Computed values

According to r²SCAN+rVV10, C<sub>4</sub>H<sub>10</sub>TeS<sub>2</sub>Br<sub>4</sub> (P1, #1) has a hole mass along an axis tilted 25° from [011] of 2.8 m₀, a hole mass along an axis tilted 11° from [1−11] of 7.0 m₀ and a hole mass along an axis tilted 21° from [110] of 13 m₀. According to r²SCAN+rVV10, C<sub>12</sub>H<sub>9</sub>Ag<sub>3</sub>As<sub>2</sub>N<sub>2</sub>O<sub>12</sub> (P-1, #2) has a hole effective mass at 2° from the a axis of 3.0 m₀ and a hole effective mass at 12° from the b axis of 17 m₀. According to DFT (r2SCAN), Na3Li(NO3)4 (R32) has a m<sub>h</sub> (∥ ab) of 8.5 m₀. At the DFT (r2SCAN) level, AgBiF4 (I41/amd) shows a m<sub>h</sub> (∥ ab) of 9.7 m₀ and a hole mass parallel to the c-axis of 14 m₀. At the r²SCAN+rVV10 level, C<sub>9</sub>H<sub>11</sub>Cl<sub>3</sub>N<sub>2</sub>O<sub>3</sub> (P-1, #2) shows a hole effective mass at 6° from the b axis of 5.8 m₀, a m<sub>h</sub> at 5° to the (001) plane normal of 14 m₀ and a hole effective mass at 11° from the a axis of 17 m₀. At the r²SCAN+rVV10 level, potassium gadolinium selenide (KGdSe<sub>2</sub>) (R-3m, #166) shows a m<sub>h</sub> (∥ ab) of 0.58 m₀ and a hole mass parallel to the c-axis of 3.1 m₀. At the r²SCAN+rVV10 level, Ba<sub>6</sub>As<sub>2</sub>SeS (P2<sub>1</sub>/c, #14) shows a m*<sub>h</sub>,b of 1.1 m₀, a hole effective mass at 10° from the a axis of 1.4 m₀ and a m<sub>h</sub> at 10° to the (001) plane normal of 2.4 m₀. At the r²SCAN+rVV10 level, Ag(NH<sub>3</sub>)<sub>2</sub>F·2NH<sub>3</sub> (Pnna, #52) shows a hole effective mass along a of 0.50 m₀, a m*<sub>h</sub>,b of 10 m₀ and a hole mass parallel to the c-axis of 21 m₀. At the r²SCAN+rVV10 level, C<sub>15</sub>H<sub>14</sub>N<sub>2</sub>O<sub>2</sub> (P-1, #2) shows a hole mass along an axis tilted 11° from [11−1] of 4.9 m₀ and a hole effective mass at 20° from the b axis of 13 m₀. At the r²SCAN+rVV10 level, C<sub>9</sub>H<sub>7</sub>BrN<sub>2</sub>O<sub>4</sub> (P2<sub>1</sub>, #4) shows a hole effective mass along a of 2.3 m₀ and a m*<sub>h</sub>,b of 3.7 m₀. According to r²SCAN+U, Na5MnO4 (Pmn21) has a hole effective mass along a of 15 m₀ and a hole mass parallel to the c-axis of 28 m₀. At the r²SCAN+rVV10 level, C<sub>14</sub>H<sub>11</sub>Cl<sub>2</sub>NO (Cc, #9) shows a hole mass parallel to the c-axis of 1.5 m₀ and a m*<sub>h</sub>,b of 2.5 m₀. At the DFT (r2SCAN) level, Sr<sub>10</sub>O(PO<sub>4</sub>)<sub>6</sub> (P3, #143) shows a m<sub>h</sub> (∥ ab) of 24 m₀. According to r²SCAN+rVV10, thallium europium iodide (TlEuI<sub>3</sub>) (Cmcm, #63) has a hole effective mass along a of 20 m₀ and a hole mass parallel to the c-axis of 28 m₀. According to r²SCAN+rVV10, AgPtH<sub>2</sub>Cl<sub>8</sub> (C2/m, #12) has a m*<sub>h</sub>,b of 1.5 m₀ and a hole effective mass along a of 2.1 m₀. At the DFT (r2SCAN) level, TlPm(SeO<sub>3</sub>)<sub>2</sub> (C2/c, #15) shows a m*<sub>h</sub>,b of 1.6 m₀, a hole effective mass at 5° from the a axis of 2.0 m₀ and a m<sub>h</sub> at 5° to the (001) plane normal of 14 m₀. According to r²SCAN+U, Cl4I2K2U (C2/m) has a m<sub>h</sub> at 21° to the (001) plane normal of 2.0 m₀, a m*<sub>h</sub>,b of 3.1 m₀ and a hole effective mass along [10−1] of 7.9 m₀. At the r²SCAN+rVV10 level, strontium tin bromide (SrSnBr<sub>4</sub>) (P2/m, #10) shows a m<sub>h</sub> at 18° to the (001) plane normal of 0.55 m₀, a hole effective mass at 18° from the a axis of 3.9 m₀ and a m*<sub>h</sub>,b of 5.3 m₀. According to r²SCAN+rVV10, rubidium copper indium bromide (RbCuIn<sub>2</sub>Br<sub>8</sub>) (R-3, #148) has a m<sub>h</sub> (∥ ab) of 12 m₀. According to r²SCAN+rVV10, C<sub>16</sub>H<sub>12</sub>N<sub>2</sub>O<sub>5</sub>Pb (C2/c, #15) has a hole effective mass at 6° from the a axis of 0.94 m₀ and a m<sub>h</sub> at 6° to the (001) plane normal of 6.1 m₀. At the DFT (r2SCAN) level, CeMgTeO6 (P-31c) shows a m<sub>h</sub> (∥ ab) of 4.0 m₀ and a hole mass parallel to the c-axis of 2.7 m₀. According to r²SCAN+rVV10, C<sub>13</sub>H<sub>10</sub>N<sub>2</sub>O<sub>4</sub> (P-1, #2) has a hole mass along an axis tilted 16° from [111] of 3.0 m₀, a hole mass along an axis tilted 19° from [11−1] of 7.2 m₀ and a hole mass along an axis tilted 12° from [1−10] of 23 m₀. At the DFT (r2SCAN) level, Pb(SCN)Cl (Pnma, #62) shows a hole mass parallel to the c-axis of 0.97 m₀, a hole effective mass along a of 2.3 m₀ and a m*<sub>h</sub>,b of 2.8 m₀. According to DFT (r2SCAN), La2MgO4 (I4/mmm) has a m<sub>h</sub> (∥ ab) of 7.0 m₀ and a hole mass parallel to the c-axis of 0.81 m₀.